First-principles data

compound  space group  method  remark  result
trigonal WMo$_{2}$Se$_{2}$S$_{4}$  P3m1  HSE06 with spin–orbit coupling  -  n$_{i}$(600 K) 2.7e+15 per cm³; n$_{i}$(900 K) 1.5e+17 per cm³
tetragonal YBiO$_{4}$  I4$_{1}$/a  r²SCAN with spin–orbit coupling  The undoped crystal's own electrons and holes change the coefficient by 10 μV/K or more up to 10¹⁸ per cm³ at 900 K, and the second set's often at heavier doping and lower temperature too. Those values hang on the gap, and on giving electrons and holes the same relaxation time. r2SCAN usually makes a gap too narrow. HSE06 gives these bands a gap of 2.52 eV  n$_{i}$(900 K) 3.7e+16 per cm³
orthorhombic PbSn$_{3}$Te$_{4}$  Cmmm  r²SCAN with spin–orbit coupling  The undoped crystal's own electrons and holes change the coefficient by 10 μV/K or more up to 10¹⁸ per cm³ at 300 K, up to 10¹⁹ at 600 K and up to 10²⁰ at 900 K, and the second set's often at heavier doping and lower temperature too. Those values hang on the gap, and on giving electrons and holes the same relaxation time. r2SCAN usually makes a gap too narrow. HSE06 gives these bands a gap of 0.05 eV  n$_{i}$(300 K) 1.6e+18 per cm³; n$_{i}$(600 K) 7.3e+18 per cm³; n$_{i}$(900 K) 2.2e+19 per cm³
monoclinic Ba$_{2}$MgGa$_{2}$P$_{4}$  C2/m  r²SCAN with spin–orbit coupling  The undoped crystal's own electrons and holes change the coefficient by 10 μV/K or more up to 10¹⁹ per cm³ at 600 K and up to 10²⁰ at 900 K, and the second set's often at heavier doping and lower temperature too. Those values, of which some even have their sign reversed, hang on the gap, and on giving electrons and holes the same relaxation time. r2SCAN usually makes a gap too narrow. HSE06 gives these bands a gap of 0.91 eV  n$_{i}$(300 K) 1.5e+15 per cm³; n$_{i}$(600 K) 9.1e+17 per cm³; n$_{i}$(900 K) 9.8e+18 per cm³
wurtz-stannite Ag$_{2}$CdSnS$_{4}$  -  HSE06 with spin–orbit coupling  -  n$_{i}$(900 K) 5.6e+15 per cm³
orthorhombic La$_{2}$PtO$_{4}$  Cmce  HSE06 with spin–orbit coupling  -  n$_{i}$(900 K) 6.4e+15 per cm³
orthorhombic SrMgSn  Pnma  r²SCAN with spin–orbit coupling  The undoped crystal's own electrons and holes change the coefficient by 10 μV/K or more up to 10¹⁹ per cm³ at 300 K, up to 10²⁰ at 600 K and up to 10²⁰ at 900 K, and the second set's often at heavier doping and lower temperature too. Those values, of which some even have their sign reversed, hang on the overlap, and on giving electrons and holes the same relaxation time. r2SCAN can close a real gap. HSE06 gives these bands no gap  n$_{i}$(300 K) 1.2e+19 per cm³; n$_{i}$(600 K) 4e+19 per cm³; n$_{i}$(900 K) 8.4e+19 per cm³
cubic ordered AlSb$_{0.75}$As$_{0.25}$  P$\bar{4}$3m  HSE06 with spin–orbit coupling  -  n$_{i}$(600 K) 1.2e+14 per cm³; n$_{i}$(900 K) 1.4e+16 per cm³
orthorhombic Ca$_{3}$BiSb  Pmmn  HSE06 with spin–orbit coupling  -  n$_{i}$(600 K) 2.3e+16 per cm³; n$_{i}$(900 K) 6.6e+17 per cm³
monoclinic Ag$_{2}$CdSnSe$_{3}$S  Cm  r²SCAN with spin–orbit coupling  The undoped crystal's own electrons and holes change the coefficient by 10 μV/K or more up to 10¹⁹ per cm³ at 600 K and up to 10²⁰ at 900 K, and the second set's often at heavier doping and lower temperature too. Those values, of which some even have their sign reversed, hang on the gap, and on giving electrons and holes the same relaxation time. r2SCAN usually makes a gap too narrow. HSE06 gives these bands a gap of 0.81 eV  n$_{i}$(300 K) 2.2e+16 per cm³; n$_{i}$(600 K) 9.6e+17 per cm³; n$_{i}$(900 K) 5e+18 per cm³
trigonal SrZn$_{2}$N$_{2}$  P$\bar{3}$m1  HSE06 with spin–orbit coupling  -  n$_{i}$(900 K) 1.2e+15 per cm³
tetragonal Ag$_{2}$MgSnSe$_{4}$  I$\bar{4}$  HSE06 with spin–orbit coupling  -  n$_{i}$(900 K) 1.1e+16 per cm³
antifluorite dimagnesium germanide  Fm$\bar{3}$m  HSE06 with spin–orbit coupling  -  n$_{i}$(300 K) 2.5e+15 per cm³; n$_{i}$(600 K) 6.3e+17 per cm³; n$_{i}$(900 K) 5.4e+18 per cm³
orthorhombic WO$_{3}$ (tungstia)  Pbcm  r²SCAN with spin–orbit coupling  -  n$_{i}$(900 K) 1e+16 per cm³
monoclinic Zn$_{4}$(P$_{2}$S$_{6}$)$_{3}$  C2/m  r²SCAN with spin–orbit coupling  -  n$_{i}$(900 K) 1.9e+15 per cm³
Y3Ag3TeS8  R-3m  r²SCAN with spin–orbit coupling  -  n$_{i}$(900 K) 1e+16 per cm³